DFT results

| Compound | Symmetry | System | Theory | Remark | Solute–vacancy binding energy (positive = attractive) [eV] |
|---|---|---|---|---|---|
| cubic AlIr | Pm-3m, no. 221 | K diffusion by exchange with a vacancy, Ir-site substitutional–vacancy pair, vacancy also on the Ir site | optB86b-vdW on r²SCAN geometries | not checked against measurements | 0.09 |
| tetragonal Al3Ru2 | I4/mmm, no. 139 | Pt diffusion by exchange with a vacancy, starting from Pt_Al + V_Al, lowest-energy pair with Pt moved to the Ru site | RPBE on r²SCAN geometries | not checked against measurements; the host rearranges differently round the pair and the lone vacancy | 0.69 |
| cubic nickel disilicide | Fm-3m, no. 225 | Pd diffusion by exchange with a vacancy, Si-site substitutional–vacancy pair, vacancy also on the Si site | r2SCAN | not checked against measurements; a lower, disordered structure isn't counted; may not be converged with the cell's size | -0.25 |